Simulation summary

## TeCrO6 [Pm]
DFT (PBE) results
remark: doubtful
harmonic average of the effective mass of holes over crystal directions: 7.224 m₀

## ordered SnZr0.5Ti0.5O3 [Amm2]
rSCAN results
remark: doubtful
harmonic average of the effective mass of holes over crystal directions: 0.578 m₀

## ordered Sn0.2Si0.8C [P3m1], -2% uniaxial strain along [1-100]
DFT (PBE) results
harmonic average of the effective mass of holes over crystal directions: 0.593 m₀
total energy per atom referenced to zero strain: 5.765 meV/atom
uniaxial stress (tension positive): -7.763 GPa

## W2MoO9 [Cmmm], -3% biaxial strain in the (010) plane
DFT (PBEsol) results
remark: doubtful: the gap is so narrow that the bands may be inverted
harmonic average of the effective mass of holes over crystal directions: 1.800 m₀